Computed values

Task: estimate the transition-state theory on r2SCAN+rVV10 result for the reaction [C2H5S]* + Hf(NMe2)4 → NMe2* + [C2H5S]Hf(NMe2)3 (Hf(NMe2)4 = tetrakis(dimethylamido)hafnium) at a full inhibitor layer of diethyl sulfide (bound by Et2S → C2H5S* + C2H5*; 2.7 per nm²), less one molecule per cell, on bare W(110) (1.48 nm² cell, gas at 10 Pa) (remark: not checked against measurements; from a constrained structure, not a true saddle; the products lie above the transition state; with estimated vibrations).
Answer: log10 of the prefactor of the reaction from the adsorbed state in s⁻¹ (250 °C) 8.5 and log10 of the rate constant of the reaction from the adsorbed state in s⁻¹ (250 °C) -3.4

Task: estimate the transition-state theory on r2SCAN+rVV10 result for the reaction Mo(PhEt)2 → Mo(PhEt)* + PhEt* (Mo(PhEt)2 = bis(ethylbenzene)molybdenum) at a full inhibitor layer of butanethiol (bound by BuSH → C4H9S* + ½ H2; 5.9 per nm²), less one molecule per cell, on bare Mo(110) (1.54 nm² cell, gas at 10 Pa) (remark: not checked against measurements; from a constrained structure, not a true saddle; the inhibitors move aside, over an unknown barrier; with estimated vibrations).
Answer: log10 of the prefactor of the reaction from the adsorbed state in s⁻¹ (250 °C) 13.7 and log10 of the rate constant of the reaction from the adsorbed state in s⁻¹ (250 °C) -68.7

Q: What does transition-state theory on r2SCAN+rVV10 give for the reaction Ru(dmbd)(CO)2* + H2 → Ru(dmbd)(CO)(H2)* + CO on β-Si3N4(0001) with 6.0 OH and 6.0 NH per nm², carrying the product of Ru(dmbd)(CO)3 → Ru(dmbd)(CO)2* + CO (supercell area 1.50 nm², p_gas = 10 Pa) (remark: not checked against measurements; the adsorbed and transition states count from slightly different forms of the surface; the reference surface relaxed to a lower form; the slab has a lower form)?
A: The log10 of the prefactor of the reaction from the adsorbed state in s⁻¹ (250 °C) is 11.0 and the log10 of the rate constant of the reaction from the adsorbed state in s⁻¹ (250 °C) is -4.9.

Task: estimate the transition-state theory on r2SCAN+rVV10 result for the reaction [CH3O3S]* + Hf(NMe2)4 → NMe2* + [CH3O3S]Hf(NMe2)3* (Hf(NMe2)4 = tetrakis(dimethylamido)hafnium) at a full inhibitor layer of methanesulfonic acid (bound by MeSO3H → CH3SO3* + ½ H2; 5.7 per nm²) on bare (0001) face of ruthenium (supercell area 1.57 nm², p_gas = 10 Pa) (remark: not checked against measurements; a surface atom is drawn up, over an unknown barrier; from a constrained structure, not a true saddle; includes a rearrangement of the surface; with estimated vibrations).
Answer: log10 of the prefactor of the reaction from the adsorbed state in s⁻¹ (250 °C) 8.6 and log10 of the rate constant of the reaction from the adsorbed state in s⁻¹ (250 °C) -42.7

Task: estimate the transition-state theory on r2SCAN+rVV10 result for the reaction MeSO3H → O3SMe* + H* (by O-H scission, opening one of the surface's Si-O bonds; MeSO3H = methanesulfonic acid) on amorphous SiO2 with 4.1 OH per nm² (1.45 nm² cell, gas at 10 Pa) (remark: this method missed its lab check on sticking probabilities; a lower path may exist; one patch of a glass that a learned potential made; the slab has a lower form; with estimated vibrations).
Answer: log10 of the prefactor of the reaction from the adsorbed state in s⁻¹ (250 °C) 11.0 and log10 of the rate constant of the reaction from the adsorbed state in s⁻¹ (250 °C) -0.6

Task: estimate the transition-state theory on r2SCAN+rVV10 result for the reaction [C4H9S]* + Ru(EtCp)2 → EtCp* + [C4H9S]Ru(EtCp) (Ru(EtCp)2 = bis(ethylcyclopentadienyl)ruthenium) at a full inhibitor layer of butanethiol (bound by BuSH → C4H9S* + ½ H2; 6.1 per nm²), less one molecule per cell, on bare (111) face of copper (supercell area 1.48 nm², p_gas = 10 Pa) (remark: not checked against measurements; a higher saddle may lie on the way; an inhibitor lifts off the surface, over an unknown barrier; an unconfirmed saddle; includes a rearrangement of the surface; the top may be a constrained point on the way into the layer; with estimated vibrations).
Answer: log10 of the prefactor of the reaction from the adsorbed state in s⁻¹ (250 °C) 13.9 and log10 of the rate constant of the reaction from the adsorbed state in s⁻¹ (250 °C) -13.0

Task: estimate the transition-state theory on r2SCAN+rVV10 result for the reaction [C5H7O2]* + HfCl4 → Cl* + [C5H7O2]HfCl3* at a full inhibitor layer of acetylacetone (enol) (bound by Hacac → C5H7O2* + ½ H2; 3.4 per nm²) on clean TiN (100) facet (supercell area 1.78 nm², p_gas = 10 Pa) (remark: not checked against measurements; an unconfirmed saddle; with estimated vibrations).
Answer: log10 of the prefactor of the reaction from the adsorbed state in s⁻¹ (250 °C) 11.6 and log10 of the rate constant of the reaction from the adsorbed state in s⁻¹ (250 °C) 3.9

Task: estimate the transition-state theory on r2SCAN+rVV10 result for the reaction O-[C3H9Si]* + Hf(NMe2)4 → O-Hf(NMe2)3* + [C3H9Si]NMe2 (Hf(NMe2)4 = tetrakis(dimethylamido)hafnium) at a full inhibitor layer of (dimethylamino)trimethylsilane (bound by SiMe3(NMe2) + H* → SiC3H9* + C2H7N; 2.7 per nm²), less one molecule per cell, on amorphous MoO3 with 4.1 × 10¹⁴ OH/cm² (model of Mo native oxide) (supercell area 1.46 nm², p_gas = 10 Pa) (remark: not checked against measurements; from a constrained structure, not a true saddle; its electronic state is in doubt; may be too low, as electrons probably enter the slab's coarsely sampled conduction band; one patch of a glass that a learned potential made; with estimated vibrations).
Answer: log10 of the prefactor of the reaction from the adsorbed state in s⁻¹ (250 °C) 12.6 and log10 of the rate constant of the reaction from the adsorbed state in s⁻¹ (250 °C) -17.0

Q: What does transition-state theory on r2SCAN+rVV10 give for the reaction Ru(tmm)(CO)3 → Ru(tmm)(CO)2* + CO (Ru(tmm)(CO)3 = tricarbonyl(trimethylenemethane)ruthenium) at a full inhibitor layer of acetylacetone (enol) (bound by Hacac + OH* → C5H7O2* + H2O; 3.3 per nm²) on amorphous HfO2 with 6.7 OH per nm² (1.19 nm² cell, gas at 10 Pa) (remark: not checked against measurements; from a constrained structure, not a true saddle; one patch of a glass that a learned potential made; with estimated vibrations)?
A: The log10 of the prefactor of the reaction from the adsorbed state in s⁻¹ (250 °C) is 13.2 and the log10 of the rate constant of the reaction from the adsorbed state in s⁻¹ (250 °C) is -26.6.

Task: estimate the transition-state theory on r2SCAN+rVV10 result for the reaction Mo(CO)6 → Mo(CO)5* + CO at a full inhibitor layer of isopropanol (bound by iPrOH + OH* → C3H7O* + H2O; 3.6 per nm²) on non-crystalline Al2O3 with 7.2 surface OH groups per square nanometer (supercell area 1.11 nm², p_gas = 10 Pa) (remark: not checked against measurements; a surface atom is drawn up, over an unknown barrier; from a constrained structure, not a true saddle; one patch of a glass that a learned potential made; the slab has a lower form; with estimated vibrations).
Answer: log10 of the prefactor of the reaction from the adsorbed state in s⁻¹ (250 °C) 12.3 and log10 of the rate constant of the reaction from the adsorbed state in s⁻¹ (250 °C) -30.5